[DFT (PBEsol)] cubic MgPbF₆ (Fm-3m, No. 225): computed bandgap energy = 2.9 eV
[HSE06+D3(BJ)] monoclinic WMo₂S₄Te₂ (Cm, No. 8), +2% strain along the [010] axis, no transverse cell relaxation: computed bandgap energy = 1.2 eV
[AM05] HfZr5C (Cm): computed bandgap energy = 0.0 eV
[DSH] orthorhombic Ga₃PN₂ (Cmc2₁, No. 36), same cell size and shape as Ga₃AsN₂: computed bandgap energy = 2.8 eV
[HSE06 hybrid DFT] chalcopyrite CuBSe₂, (100) biaxial strain, ε = -3%: computed bandgap energy = 2.2 eV
[HSE06 hybrid DFT] tetragonal Ru₂GeGa (P4/mmm, No. 123): computed bandgap energy = 0.0 eV
[DD-RSH-CAM+SOC] rhombohedral Mg₃ZnSn₂O₈ (R-3m, No. 166): computed bandgap energy = 4.8 eV
[PBEsol+DMFT] hexagonal Ti₃CuN₂ (P6₃/mmc, No. 194): computed bandgap energy = 0.0 eV